inverse perovskite lithium barium fluoride, Va_F^0, supercell of 40 atoms / DFT-LDA / net μ_spin per cell: 1 μ_B / max. atomic spin moment ms: 0.158 μ_B
LiSiNO in Pca21, Cd substituting for Li, 1 in 8 / PBE+U (remark: doubtful) / net μ_spin per cell: 0.000 μ_B / max. atomic spin moment ms: 0.000 μ_B
trigonal In3AlN4 (indium aluminum nitride) in No. 156, Va_N^0 (site 3 of 4), supercell of 32 atoms / r²SCAN (remark: doubtful) / net μ_spin per cell: 0.500 μ_B / max. atomic spin moment ms: 0.020 μ_B
cubic HAlO2 in No. 205, N_O, 1 out of 16 / GGA-PBEsol / net μ_spin per cell: 1 μ_B / max. atomic spin moment ms: 0.300 μ_B
CdSnF6 in R-3, neutral Cd-on-Sn antisite, under +1.2% of biaxial strain in the (0001) plane, 32-atom cell / GGA-PBE (remark: doubtful) / net μ_spin per cell: 1.999 μ_B
tetragonal Sr2HfSnO6 (strontium hafnium tin oxide) in No. 87, Va_Sr^0, supercell of 30 atoms / GGA-PBEsol / net μ_spin per cell: 1.989 μ_B / max. atomic spin moment ms: 0.157 μ_B
SbAsF6 in Pm, Ge substituting for As, 1 in 4 / PBE+D3(BJ) / net μ_spin per cell: 1 μ_B / max. atomic spin moment ms: 0.268 μ_B
monoclinic In3Ga2AlN6 (indium gallium aluminum nitride) in No. 8, C_N (site 6 of 6), with 8.33% carbon / GGA-PBEsol (remark: doubtful) / net μ_spin per cell: 0.367 μ_B / max. atomic spin moment ms: 0.089 μ_B